First-principles data

Task: estimate the r2SCAN on HSE06 geometries result for an aluminum–oxygen divacancy (V_Al–V_O) in theta-Al2O3 (charge 0, spin 1/2, on the Al site with 4 O at a mean 1.77 Å and the O site with 3 Al at a mean 1.83 Å, about Cs symmetry, nucleus: Al with 4 O at 1.75 to 1.81 Å, 3.13 Å from the atom with the most spin, mean of 2 alike) (remark: the isotropic part lacks core polarization).
Answer: isotropic component of the aluminum-27 hyperfine interaction -1.11 MHz and ²⁷Al anisotropic hyperfine constant b (A∥ = a + 2b) 0.56 MHz